DFT results

Compound & System & Functional & Remark & BDE(0 K) [eV] \\
\hline
the gas-phase dissociation TiI2 → TiI + I & - & CCSD(T)//ωB97X-D3(BJ) & not checked against measurements & 3.71 \\
the gas-phase dissociation AsBr → As + Br & - & CCSD(T)//ωB97X-D3(BJ) & not checked against measurements & 2.45 \\
gas-phase dissociation SnMe(OMe)3 → SnMe(OMe)2 + OCH3 & - & ωB97M-V//ωB97X-D3(BJ) & not checked against measurements & 3.26 \\
reaction CF$_3$COOH(g) → CF$_2$C(O)OH(g) + F(g) & parent molecule: trifluoroacetic acid & PBE0-D3(BJ)//ωB97X-D3(BJ) & not checked against measurements & 4.81 \\
the gas-phase dissociation Nb(NtBu)Br → NbBr + NtBu & - & ωB97M-V//ωB97X-D3(BJ) & not checked against measurements & 5.31 \\
the gas-phase dissociation α-terpinene → C9H13 (SMILES C[CH]C1=CC=C(C)CC1) + CH3 & parent molecule: 1-isopropyl-4-methyl-1,3-cyclohexadiene & r2SCAN-D4//ωB97X-D3(BJ) & not checked against measurements & 2.35 \\
reaction WClBr$_2$(g) → WClBr(g) + Br(g) & - & CCSD(T)//ωB97X-D3(BJ) & not checked against measurements; a ground state's spin is unsure & 3.74 \\
gas-phase dissociation TiF4(NHMe2) → TiF4 + HNMe2 & - & B2GP-PLYP-D3(BJ)//ωB97X-D3(BJ) & not checked against measurements & 1.01 \\
the gas-phase dissociation HMe-amd → CH3NCCH3 + NHMe & parent molecule: N,N'-dimethylacetamidine & B2GP-PLYP-D3(BJ)//ωB97X-D3(BJ) & not checked against measurements & 3.81 \\
gas-phase dissociation Ta(NtBu)Cl → TaCl + NtBu & - & B2GP-PLYP-D3(BJ)//ωB97X-D3(BJ) & not checked against measurements; includes a large, rough spin-orbit shift; a ground state's spin is unsure; spin-contaminated & 6.29 \\
reaction AsOF$_2$(g) → AsOF(g) + F(g) & - & ωB97M-V//ωB97X-D3(BJ) & not checked against measurements & 2.43 \\
reaction TiOBr(g) → TiBr(g) + O(g) & - & r2SCAN-D4//ωB97X-D3(BJ) & not checked against measurements & 7.08 \\
the gas-phase dissociation CH2(SiMe3)2 → (CH3)3SiCHSi(CH3)3 + H & parent molecule: bis(trimethylsilyl)methane & ωB97M-V//ωB97X-D3(BJ) & not checked against measurements & 4.20 \\
removal of OH from gaseous FSO$_3$H to leave SO$_2$F & parent molecule: fluorosulfonic acid & CCSD(T)//ωB97X-D3(BJ) & not checked against measurements & 3.94 \\
reaction RuO$_2$(OH)$_2$(g) → RuO(OH)$_2$(g) + O(g) & - & B2GP-PLYP-D3(BJ)//ωB97X-D3(BJ) & not checked against measurements; a ground state's spin is unsure & 4.63 \\
removal of CF$_3$ from gaseous Al(CF$_3$)$_3$ to leave Al(CF$_3$)$_2$ & - & PBE0-D3(BJ)//ωB97X-D3(BJ) & not checked against measurements & 2.96 \\
gas-phase dissociation Al(allyl)2 → Al(allyl) + allyl & - & B2GP-PLYP-D3(BJ)//ωB97X-D3(BJ) & not checked against measurements & 1.17 \\
gas-phase dissociation MoMe(CO)2 → MoMe(CO) + CO & - & ωB97M-V//ωB97X-D3(BJ) & not checked against measurements & 1.46 \\
reaction MoH$_5$(g) → MoH$_4$(g) + H(g) & - & ωB97M-V//ωB97X-D3(BJ) & not checked against measurements & 2.07 \\
gas-phase dissociation Se(OEt) → Se + OEt & - & CCSD(T)//ωB97X-D3(BJ) & not checked against measurements; a structure keeps a stray imaginary mode & 2.38 \\
ZnS → Zn + S (gas phase) & - & PBE0-D3(BJ)//ωB97X-D3(BJ) & not checked against measurements & 1.41 \\
the gas-phase dissociation CF3CH2CH3 → CH3CHCF3 + H & parent molecule: 1,1,1-trifluoropropane & CCSD(T)//ωB97X-D3(BJ) & not checked against measurements & 4.31 \\
the gas-phase dissociation InHMeCl → InHCl + CH3 & - & B2GP-PLYP-D3(BJ)//ωB97X-D3(BJ) & not checked against measurements & 2.63 \\
the gas-phase dissociation SiMe2(OH)2 → SiMe(OH)2 + CH3 & - & r2SCAN-D4//ωB97X-D3(BJ) & not checked against measurements & 3.72 \\